First-principles data

## HfZrS4, neutral Zr vacancy in a sheet, 24-atom cell, from the pure elements
PBEsol results
ΔE_f: 7.31 eV